With r2SCAN, we obtain for Ga7AlSbP2As5 (space group Pm) (remark: doubtful: it includes the strain energy of another functional's geometry) an E_mix (ref. Ga7AlP3As5 and Ga7AlSb3As5, both Pm) of 11.49 meV per atom.